Simulation summary

| crystal | space group | system | method | result | experiment |
|---|---|---|---|---|---|
| TiO2-II | Pbcn, orthorhombic | - | PBE | minimum optical phonon frequency ω_min at the Γ point (imaginary modes negative) 132.2 cm⁻¹; average ε_∞ 7.439; isotropically averaged refractive index n(λ → ∞) 2.727 | TiO2 (anatase, I41/amd): refractive index = 2.5 (rounded value); TiO2 (rutile, P42/mnm): electronic permittivity = 7.37 (weighted mean over directions) |
| BiTaSe4 | Cm | - | PET-OMat-S (machine-learned potential) | minimum optical phonon frequency ω_min at the Γ point (imaginary modes negative) 32.14 cm⁻¹ | - |
| SbSe3 | P4/mmm | +5.4% shear strain between [001] and [100] | PBEsol | minimum optical phonon frequency ω_min at the Γ point (imaginary modes negative) 39.06 cm⁻¹ | - |
| wurtzite InN | P6_3mc, hexagonal | - | PBEsol | minimum optical phonon frequency ω_min at the Γ point (imaginary modes negative) 83.73 cm⁻¹ | - |
| In2Ga3N5 | R3m, rhombohedral | - | PBEsol | minimum optical phonon frequency ω_min at the Γ point (imaginary modes negative) 57.69 cm⁻¹ | - |
| Ag3In | P-3m1, trigonal | biaxially strained by +1.2% in the (0001) plane | PET-OMat-S (machine-learned potential) | minimum optical phonon frequency ω_min at the Γ point (imaginary modes negative) 40.95 cm⁻¹ | - |
| SnAl7 | P4/mmm | - | PBEsol | minimum optical phonon frequency ω_min at the Γ point (imaginary modes negative) 82.79 cm⁻¹ | - |
| Ga2AlPAs2 | I-4m2, tetragonal | - | PET-MAD-S 1.6 (machine-learned potential) | minimum optical phonon frequency ω_min at the Γ point (imaginary modes negative) 85.48 cm⁻¹ | - |